Task: estimate the isotropic Eliashberg theory in PBEsol result for Al2 B1 La1 Os2 (#123).
Answer: isotropic Migdal–Eliashberg critical temperature 0.0 K